Simulation summary

Crystal & Space group & System & Theory & Remark & Top optical phonon [cm-1] \\
\hline
Ga1 N4 Sc3 & Pmmm & - & DFT (r2SCAN) & without LO-TO splitting & 664 \\
Al2 In3 P2 Sb3 & R3m & +1.5% uniaxial strain along [1-100] & PET-OMat-S (machine-learned potential) & without LO-TO splitting & 398 \\
Al1 Cu1 & P4/mmm & - & AM05 & without LO-TO splitting & 269 \\
MoSi2-type Zr₂Pd & I4/mmm & - & hybrid DFT (HSE06) & without LO-TO splitting & 238 \\
Hf2 P1 Si1 Te2 & P4̄m2 & - & r²SCAN+D3(BJ) & without LO-TO splitting & 379 \\
CaLaSi2 & Amm2 & - & HSE12 & without LO-TO splitting & 346 \\
NbCoNiAl & F-43m & -1% uniaxial strain along [111] & DFT (r2SCAN) & without LO-TO splitting & 321 \\
Ni2Sn & Pmmn & - & PET-OMat-S (machine-learned potential) & without LO-TO splitting & 261 \\